DFT results

formula	case	theory	remark	quadrupole coupling C_Q of ⁶⁷Zn [MHz]
amorphous InGaZnO4 (cooled at 270 K/ps)	Zn atom (bonded to 4 O; 3.58 Å from the defect) at an O vacancy (charge +2; the missing O was bonded to 1 In, 1 Ga and 1 Zn; nearest metals Zn at 1.7 Å, In at 2.1 Å, Ga at 2.9 Å, Zn at 3.2 Å and Zn at 3.5 Å)	LAK on r2SCAN geometries	such values missed their lab check; a learned potential made the glass; includes a lasting rearrangement of the glass	-18.9